compound & system & theory & result \\
\hline
gaseous GeF3Br⁻ & doublet, anion of: bromotrifluorogermane & ωB97X-D3(BJ) & center-to-ligand d_min(Ge–F) 1.768 Å; maximum centre-to-ligand Ge–F distance 1.811 Å; interatomic distance d(Ge-Br) 2.599 Å; smallest bromine–germanium–fluorine angle 98 degrees; largest angle subtended at Ge by Br and F 156 degrees; minimum F-Ge-F angle 97 degrees \\
gaseous GeF4(SMe2)⁺ & doublet, in loosely held pieces, cation of: (dimethyl sulfide)tetrafluorogermanium & ωB97X-D3(BJ) & minimum Ge-F distance 1.688 Å; interatomic distance d(Ge-S) 4.497 Å \\
gaseous GeF4(NHMe2)⁺ & doublet, in loosely held pieces, cation of: (dimethylamine)tetrafluorogermanium & ωB97X-D3(BJ) & minimum Ge-F distance 1.685 Å; interatomic distance d(Ge-N) 4.578 Å \\
gaseous [GeF2]2 & - & PBE0-D3(BJ) & minimum Ge-F distance from the central atom to a ligand 1.746 Å; r_max(Ge–F), central atom to ligand 1.976 Å; IAO atomic charge at the Ge center 1.06 e; atoms-in-molecules (AIM) charge of the central Ge atom 1.50 e; distance between the two central atoms 3.113 Å \\